{"formula": "YbZnSi", "sg": "P63/mmc", "xc": "r2SCAN meta-GGA", "formation energy [eV atom⁻¹]": -0.59}
{"formula": "BaCO3 (barium carbonate)", "sg": "R3m", "xc": "r2SCAN meta-GGA", "formation energy [eV atom⁻¹]": -2.43, "lab value": "BaCO3 (witherite, Pnma): formation enthalpy -1219 kJ/mol (298 K)"}